Computed values

Compound; Case; Theory; Remark; Electronic energy change of the reaction, ΔE [eV]; Gibbs free energy of reaction at 200 °C and 1 bar partial pressure of each gas [eV]; Gibbs free energy of reaction at 300 °C and 1 bar partial pressure of each gas [eV]; Gibbs free energy of reaction at 400 °C and 1 bar partial pressure of each gas [eV]
the reaction Ni(iPr-amd)2(g) + 6 SiH2Cl2(g) → NiSi2(s) + 2 CH3CH(CH3)NC(CH3)NC(CH3)CH3(g) + 4 SiHCl3(g) + 5 H2(g); iPr-amd: N,N'-diisopropylacetamidinate; RPBE//rev-vdW-DF2; this method missed its lab check, putting depositions too far uphill; -0.89; -3.73; -4.23; -4.73
reaction Mo(PhMe)2(g) + 22 (CH3)2NNH2(g) → Mo(s) + 22 HN(CH3)2(g) + 14 HCN(g) + 8 NH3(g); -; r2SCAN+rVV10//rev-vdW-DF2; this method missed its lab check, putting depositions too far uphill; -2.93; -21.49; -25.01; -28.53
reaction Ir(C2H4)2(acac)(g) + 47/2 H2O2(g) → Ir(s) + 9 CO2(g) + 31 H2O(g); acac: acetylacetonate; RPBE//rev-vdW-DF2; this method missed its lab check, putting depositions too far uphill; -75.56; -86.08; -88.16; -90.18
reaction 1/2 [RhCl(CO)2]2(g) + 1/3 NH3(g) → Rh(s) + 2 CO(g) + 1/6 N2(g) + HCl(g); -; r2SCAN+rVV10//rev-vdW-DF2; this method missed its lab check, putting depositions too far uphill; 2.08; 0.33; 0.01; -0.30
reaction Ru(EtCp)2(g) + 2 CH3OH(g) + 15 O2(g) → Ru(s) + 16 CO2(g) + 13 H2(g); -; RPBE//rev-vdW-DF2; this method missed its lab check, putting depositions too far uphill; -57.09; -64.88; -66.09; -67.34
reaction MoI4(g) + 3/2 Si2H6(g) → MoSi2(s) + SiI4(g) + 9/2 H2(g); -; r2SCAN+rVV10//rev-vdW-DF2; this method missed its lab check, putting depositions too far uphill; -3.43; -4.73; -4.97; -5.21
reaction CoCp(CO)2(g) + 2 SiH4(g) → CoSi2(s) + 5/2 C2H2(g) + 2 CO(g) + 4 H2(g); -; optB88-vdW//rev-vdW-DF2; this method missed its lab check, putting depositions too far uphill; 5.30; 1.32; 0.58; -0.17